Simulation summary

With DFT (PBEsol), we obtain for Ga9NAs8 (P31m) an elastic stiffness constant C44 of 38.68 GPa, a Hill-averaged Poisson ratio of 0.257, an empirically estimated Vickers hardness of 6.554 GPa, a longitudinal wave speed cL in a polycrystal of 4.948 km/s, a polycrystalline shear wave velocity of 2.830 km/s and a Debye temperature (elastic) of 338.6 K.
With PET-MAD-S 1.6+D3(BJ) (machine-learned potential), we obtain for Mg₂Cd₃S₃Se₂ (R3m, rhombohedral) (remark: without LO-TO splitting) a maximum zone-center phonon frequency (no LO-TO splitting) of 375 1/cm.
Calculations on CuInPbTe₃Se (P1, triclinic) (lattice fixed to that of CuInSnTe₃Se) with DFT (PBEsol) yield a softest optical mode frequency at q = 0 (negative if unstable) of 37.69 1/cm.
Calculations on V₅Ga (Cmmm, orthorhombic) with DFT-LDA (remark: without LO-TO splitting) yield a maximum zone-center phonon frequency (no LO-TO splitting) of 327 1/cm.
Calculations on Li₃Au₄Zn (P4/mmm, tetragonal) with PET-MAD-S 1.6 (machine-learned potential) yield a volume per atom of 15.1 Å3/atom.
With r2SCAN meta-GGA, we obtain for Cd₂STe (P4̄m2, tetragonal) (uniaxial strain ε = +1.2% along [100]) a strain energy of 0.507 meV/atom and a uniaxial normal stress (compression negative) of 0.530 GPa.
Calculations on MgS (P4₂/mnm, tetragonal) ((110) plane strained biaxially by +2%, remaining dimensions unchanged) with DSH yield a calculated minimum direct band gap of 5.268 eV.
Calculations on Lu₃AlC₂F₄ (Cm, monoclinic) with DFT (PBEsol) yield a softest optical mode frequency at q = 0 (negative if unstable) of -185.9 1/cm, an average electronic part of the relative permittivity of 5.974 and a directionally averaged long-wavelength refractive index of 2.444.